Simulation summary

We ran r2SCAN on InP (F-43m) with Ge on 3.12% of the P sites (6.1×10²⁰ cm⁻³) (periodic array of neutral dopants, at the undoped r2SCAN+rVV10 lattice, no spin-orbit coupling) (remark: not checked against measurements) and found that its energy shift upon doping of the lowest component of the split valence band maximum is -0.477 eV, its spectral weight in the lowest-energy level arising from valence band edge splitting is 15 %, its energy shift upon doping of the second-lowest component of the split valence band maximum is 0.172 eV and its spectral weight carried by the second-lowest component of the split valence band maximum is 84 %.

We ran rev-vdW-DF2 on AlH2I* dissociation to AlHI* + H* on the IrAl(110) surface exposing both Al and Ir and found that its Al–H distance in the transition state, breaking bond is 2.75 angstrom, its transition-state imaginary-mode wavenumber with immobile slab atoms, sign dropped is 403 cm^-1, its net charge on the adsorbate at the saddle point (Bader partitioning) is 0.88 e and its ZPE(TS) − ZPE(reactant state) is -0.05 eV.

We ran LAK on r2SCAN geometries on an In atom (neighbours O at 2.06, 2.11, 2.20, 2.23 and 2.43 Å; nearest metal Ga at 3.08 Å; 2.0 Å from the defect) at an O vacancy (charge +1; the missing O was bonded to 2 In and 1 Ga; nearest metals In at 1.9 Å, In at 2.0 Å, Ga at 2.3 Å, Ga at 3.6 Å and Ga at 3.6 Å) in a-InGaO (In:Ga = 1:1) (remark: not checked against measurements; a learned potential made the glass; the isotropic part lacks core polarization; this form is never the stable one in HSE06) and found that its isotropic part of the ¹¹⁵In hyperfine tensor is 884 MHz, its A_min(¹¹⁵In) (hyperfine principal value of smallest magnitude) is 843 MHz, its principal ¹¹⁵In hyperfine coupling constant of intermediate magnitude is 844 MHz and its largest-magnitude eigenvalue of the In-115 hyperfine matrix is 965 MHz.

When the gas-phase dissociative electron attachment e⁻ + AlCl2(OSiMe3) → AlCl2 + OSiMe3⁻ is calculated with ωB97M-V//ωB97X-D3(BJ) (remark: not checked against measurements), the thermochemical threshold at 0 K is 2.85 eV.

When a free-standing (010) film of 6 cation layers cut from monoclinic (P21/c) HfO2 (in-plane lattice relaxed, with areas as cut, bare) is calculated with PBEsol on r2SCAN+rVV10 geometries (remark: not checked against measurements), the surface energy γ (mean of both faces) is 1.43 J/m^2, the total energy relative to the bulk m-phase (P21/c) is 392.2 meV per cation and the magnitude of the vacuum-level step across the film is 0.00 eV.

We ran r2SCAN+rVV10 on zinc blende GaN with Sc on 20.8% of the cation sites (stress-free, one quasi-random Ga38Sc10N48 cell) and found that its crystal volume per cation-sublattice site is 23.82 Å3.

When a layer of NH adsorbed on the (001) face of beta-Mo2N terminated by both molybdenum and nitrogen (1.08 nm² cell) is calculated with r2SCAN+rVV10//rev-vdW-DF2 (remark: not checked against measurements; at best metastable in rev-vdW-DF2), the average formation energy per adsorbate with respect to NH3 and H2 gases, 14.8 adsorbates/nm² is 0.38 eV.

We ran rev-vdW-DF2//r2SCAN+rVV10 on SiMe3(NMe2) adsorbed on amorphous InGaZnO4 with 6.9 OH per nm² (coverage 0.86 per nm², intact) (remark: not checked against measurements; one small patch, and a learned potential made the glass; the surface is metastable, as it has a lower form) and found that its E_ads (negative for stable adsorption) is -0.88 eV.

We ran r2SCAN+rVV10 on HfO2:La,F (Pbcn, La cation fraction 6.25%, F anion fraction 3.12%) (stress-free, one quasi-random Hf30La2O62F2 cell) and found that its ECN(La) is 5.9, its mean bond length of lanthanum atoms is 2.358 angstrom, its ECN(Hf) is 5.8, its mean bond length of hafnium atoms is 2.081 angstrom, its ECN(O) is 2.8 and its mean bond length of oxygen atoms is 2.084 angstrom.

When the dissociation of BOC(CF3)(CHC(CF3)(O))* into hfac* and B* on Ir(211) (hfac: hexafluoroacetylacetonate) is calculated with rev-vdW-DF2 (remark: this method missed its lab check), the forward barrier Ea,fwd, referenced to the adsorbed reactant is 1.05 eV.

When the reaction AcOH → OAc* + H* (by O-H scission, opening one of the surface's Si-Si bonds; AcOH = acetic acid) on Si(100)-(2×1):H with one H per dimer atom (1.18 nm² cell) is calculated with HSE06-D3(BJ)//r2SCAN+rVV10 (remark: r2SCAN+rVV10 missed its lab check on barriers), the activation energy Ea referenced to the adsorbed state is 1.47 eV and the ETS relative to the separated reactants is 1.10 eV.

When the gas-phase complex formed between MoOCl3 and BH3 prior to the addition step that gives MoH(BH2O)Cl3 (doublet) is calculated with ωB97M-V//ωB97X-D3(BJ) (remark: not checked against measurements), the enthalpy relative to the separated reactants at 298 K is -98.3 kJ/mol.

When an In atom (bonded to 6 O; 3.77 Å from the defect) at interstitial H (charge -1; as H on metal; nearest metals In at 1.8 Å, In at 2.1 Å, In at 2.7 Å, Zn at 3.1 Å and Zn at 3.4 Å) in a-InZnO (In:Zn = 2:1) is calculated with HSE06 on r2SCAN geometries (remark: such values missed their lab check, which had only other elements; a learned potential made the glass; usually not the lowest form at this charge), the ¹¹⁵In nuclear quadrupole coupling constant (C_Q) is -235 MHz.

We ran r2SCAN+rVV10 on SiMe3(OMe) adsorbed on bare Cu2O(111) (coverage 0.81 per nm², intact) (remark: not checked against measurements) and found that its E_ads (negative for stable adsorption) is -1.24 eV.

We ran HSE06-D3(BJ) on r2SCAN+rVV10 geometries on defect-free freestanding graphene with one N atom on it (remark: barely checked against measurements) and found that its E_ads at the preferred site (vs. isolated atom, > 0 if bound) is 0.41 eV and its energy relative to ½ N2 (at its deepest site) is 4.46 eV.

We ran DD-r2SCAN on a Si vacancy defect (VSi) in sinoite (disilicon dinitride oxide) (net spin 0 μB at charge 0 and 1 μB at charge -1, in a metastable form at charge -1) (remark: one charge is never the lowest (negative U)) and found that its mass-weighted lattice relaxation ΔQ between the 0 and -1 charge states is 1.25 amu^½ Å and its largest atomic displacement between the 0 and -1 charge states is 0.11 angstrom.

When CHC_ad → C2_ad + H_ad on TiSi2(021) (C49 phase, Si termination, axes b > c > a) is calculated with harmonic transition-state theory on RPBE//rev-vdW-DF2, the 200 °C forward rate constant, log10(k/s⁻¹) is 0.1, the 300 °C forward rate constant, log10(k/s⁻¹) is 2.4, the 400 °C forward rate constant, log10(k/s⁻¹) is 4.0 and the log10 of the reverse reaction rate per site in s⁻¹ at unit coverages and 300 °C is 4.9.

When the reaction [C8H18O3P]* + Ru(tmm)(CO)3 → [C8H18O3P]Ru(tmm)(CO)2* + CO (Ru(tmm)(CO)3 = tricarbonyl(trimethylenemethane)ruthenium) at a full inhibitor layer of octylphosphonic acid (bound by OctPO3H2 + OH* → PC8H18O3* + H2O; 0.7 per nm²) on methylated amorphous SiO2 (a model of SiOCH), with 2.8 Si-CH3 and 1.4 OH per nm² (1.45 nm² cell, gas at 10 Pa) is calculated with transition-state theory on r2SCAN+rVV10 (remark: not checked against measurements; an unconfirmed saddle; one patch of a glass that a learned potential made; the slab may have a lower form; with estimated vibrations), the Arrhenius parameter Ea for the rate constant from the adsorbed state at 250 °C is 1.96 eV, the log10 A (s⁻¹), reaction from the adsorbed state, 250 °C is 13.1, the log10[k(250 °C)/s⁻¹] for the adsorbed precursor state reacting is -5.8, the log10 of the reverse rate constant in s⁻¹ at 250 °C is 9.0 and the decadic logarithm of the reaction probability per incident molecule at 250 °C is -18.3.

We ran PBE0-D3(BJ) on the gas-phase reaction Zr(OMe)4(PMe3) → Zr(OMe)4 + PMe3 and found that its Zr-P bond length to the leaving ligand in the reactant is 2.889 angstrom, its overall Wiberg-Mayer bond order between the leaving ligand and the rest of the complex is 0.31, its k_rel (relaxed force constant) of the bond undergoing dissociation is 42 N/m, its Bader charge of the leaving ligand in the reactant is 0.10 e and its vertical electronic dissociation energy (unrelaxed fragments) is 83 kJ/mol.

When a freestanding anatase (I41/amd) TiO2 (001) slab with 6 cation layers (2×2 cell, with 6 H2O taken up on each face per 57 Å² cell) is calculated with PBEsol on r2SCAN+rVV10 geometries (remark: not checked against measurements; these methods wrongly put other TiO2 phases below rutile), the formation energy from bulk rutile (P42/mnm) and free H2O molecules at 0 K is -223.5 meV per cation and the energy of the parent bulk crystal relative to bulk rutile (P42/mnm) is -63.4 meV per cation.

When the N-O pair (N(C)–O(i)) in 4H-silicon carbide (4H polytype, charge -1, on the C site with 4 Si at 1.89 Å, atom: Si with 1 O at 1.69 Å, 3 C at 1.92 to 1.94 Å and 1 N at 2.07 Å, 1.7 Å from the defect) is calculated with HSE06 ΔSCF on r2SCAN geometries (remark: such values missed their lab check; the frozen core may make Si's shifts 10 to 20% too large), the Si 2p BE shift referenced to the same crystallographic site in the pristine host is 0.06 eV and the ΔEB(Si 2p) relative to the perfect-crystal Si site average is 0.08 eV.

When a free-standing (112) slab of tetragonal (P42/nmc) ZrO2 with 8 cation layers (indexed on a 3.6 × 3.6 × 5.2 Å cell, at -3% biaxial strain, bare) is calculated with PBEsol on r2SCAN+rVV10 geometries (remark: not checked against measurements; it may have no barrier to the lower form; only metastable), the surface energy γ (mean of both faces, relative to the equally strained crystal) is 1.51 J/m^2, the total energy referenced to the zero-strain bulk monoclinic phase (space group P21/c) is 537.8 meV per cation and the magnitude of the vacuum-level step across the film is 0.00 eV.

We ran r2SCAN molecular dynamics on the recoil ejection of Cl from the surface of initially bare W(110), then modified (added Cl: 10.6 per nm²) (kick along the outward normal to the Cl atom, which has 1 Cl-W bond to the surface and is outermost, 0.85 nm² cell at 0 K) (remark: this method missed its lab check on differences between elements' cohesive energies; the fragment may still share charge with the slab where its flight was stopped; from the kinematics of one elastic head-on hit from behind, so not a sputtering threshold) and found that its minimum He ion energy needed to transfer the threshold recoil energy is 9.85 eV, its minimum Ne ion energy needed to transfer the threshold recoil energy is 3.88 eV, its minimum Ar ion energy needed to transfer the threshold recoil energy is 3.60 eV, its minimum Kr ion energy needed to transfer the threshold recoil energy is 4.30 eV, its minimum Xe ion energy needed to transfer the threshold recoil energy is 5.36 eV and its electron beam energy at the knock-on threshold is 55.1 keV.

We ran DD-PBE0 on interstitial N2 in amorphous In-Ga-O (In:Ga = 3:1) (at a site beside a void where it rests at charge 0 as an N2 molecule, with N bonded to no metal, and N bonded to no metal, Fermi level at the conduction band minimum, against N2 gas) (remark: a learned potential made the glass; not checked against measurements; without dispersion; one site in one model) and found that its energy of formation for charge state 0 is 1.55 eV.